Calculations on the Cu–La complex (Cu_i–La_Hf) in m-hafnium dioxide (net magnetization 1 μB (q = +1), 0 μB (q = 0)) with HISS (remark: such values missed their lab check) yield a photon energy of vertical emission on electron capture at charge +1, if radiative of 1.82 eV and a vertical optical ionization energy, electron to the conduction band, initial charge state 0 of 5.31 eV.